Calculated properties

formula; space group; functional; result
Ag4SiGeS6; Cm; PET-MAD-S 1.6 (machine-learned potential); "G_VRH 10.02 GPa; Young's modulus (Voigt–Reuss–Hill average) 28.30 GPa; largest normal-mode wavenumber at the simulation cell's Brillouin-zone center 558.9 cm⁻¹; mixing enthalpy with respect to Imm2 Ag2GeS3 and Imm2 Ag2SiS3 -1.454 meV atom⁻¹; VRH Poisson's ratio 0.411; longitudinal acoustic velocity (polycrystalline average) 3.801 km s⁻¹"
YScTa; I4mm; SevenNet-l3i5 (machine-learned potential); "G_VRH 11.01 GPa; Young's modulus (Voigt–Reuss–Hill average) 31.77 GPa; stiffness matrix element C11 107.5 GPa; stiffness matrix element C12 75.55 GPa; stiffness matrix element C13 85.55 GPa; stiffness matrix element C33 125.7 GPa"
Ag2Cu4AsPS8; Pm; MACE-MPA-0 (machine-learned potential); "G_VRH 20.31 GPa; Young's modulus (Voigt–Reuss–Hill average) 54.37 GPa; largest normal-mode wavenumber at the simulation cell's Brillouin-zone center 417.4 cm⁻¹; mixing enthalpy with respect to Pmn21 AgCu2PS4 and Pmn21 AgCu2AsS4 1.605 meV atom⁻¹; VRH Poisson's ratio 0.338; longitudinal acoustic velocity (polycrystalline average) 4.332 km s⁻¹"
TaNbRu4Co2; I4/mmm; SevenNet-0 (machine-learned potential); "G_VRH 42.60 GPa; Young's modulus (Voigt–Reuss–Hill average) 120.9 GPa; stiffness matrix element C11 333.8 GPa; stiffness matrix element C12 182.9 GPa; stiffness matrix element C13 222.4 GPa; stiffness matrix element C33 324.6 GPa"
Ag4In3GaO8; P-3m1; PBEsol; "G_VRH 32.90 GPa; Young's modulus (Voigt–Reuss–Hill average) 90.95 GPa; stiffness matrix element C11 173.8 GPa; stiffness matrix element C12 80.38 GPa; stiffness matrix element C13 90.36 GPa"
Sr2CoAuN; P4/mmm; PET-OMat-S (machine-learned potential); "G_VRH 32.93 GPa; Young's modulus (Voigt–Reuss–Hill average) 84.72 GPa; stiffness matrix element C11 110.3 GPa; stiffness matrix element C12 21.74 GPa; stiffness matrix element C13 31.97 GPa; stiffness matrix element C33 245.4 GPa"
Cu2AgZn; P4/mmm; PET-OMat-S (machine-learned potential); "G_VRH 26.80 GPa; Young's modulus (Voigt–Reuss–Hill average) 74.44 GPa; stiffness matrix element C11 143.1 GPa; stiffness matrix element C12 86.65 GPa; stiffness matrix element C13 108.4 GPa; stiffness matrix element C33 113.1 GPa"
TiTaCSi; Pmm2; PET-MAD-S 1.6 (machine-learned potential); "G_VRH 65.86 GPa; Young's modulus (Voigt–Reuss–Hill average) 175.1 GPa; VRH Poisson's ratio 0.330; longitudinal acoustic velocity (polycrystalline average) 5.669 km s⁻¹; polycrystalline transverse sound velocity 2.858 km s⁻¹; θ_D from the mean sound velocity 397.3 K"
Y6Zn3HgIn2; I4mm; PET-OMat-S (machine-learned potential); "G_VRH 28.24 GPa; Young's modulus (Voigt–Reuss–Hill average) 72.83 GPa; largest normal-mode wavenumber at the simulation cell's Brillouin-zone center 176.4 cm⁻¹; mixing enthalpy with respect to P4/mmm Y3Zn2In and P4/mmm Y3Hg2In 6.042 meV atom⁻¹; VRH Poisson's ratio 0.290; longitudinal acoustic velocity (polycrystalline average) 3.829 km s⁻¹"
GeTiO4; Cmmm; r2SCAN; "G_VRH 132.8 GPa; Young's modulus (Voigt–Reuss–Hill average) 336.4 GPa; VRH Poisson's ratio 0.267; longitudinal acoustic velocity (polycrystalline average) 9.009 km s⁻¹; polycrystalline transverse sound velocity 5.081 km s⁻¹"
Sr3PbS4; Pm-3m; LDA; "G_VRH 35.28 GPa; Young's modulus (Voigt–Reuss–Hill average) 88.65 GPa; mixing enthalpy with respect to Fm-3m PbS and Fm-3m SrS -12.21 meV atom⁻¹; VRH Poisson's ratio 0.256; longitudinal acoustic velocity (polycrystalline average) 4.733 km s⁻¹; polycrystalline transverse sound velocity 2.709 km s⁻¹"
CuCdAlS3; Cm; r2SCAN; "G_VRH 27.86 GPa; Young's modulus (Voigt–Reuss–Hill average) 74.47 GPa; VRH Poisson's ratio 0.337; longitudinal acoustic velocity (polycrystalline average) 5.289 km s⁻¹; polycrystalline transverse sound velocity 2.624 km s⁻¹"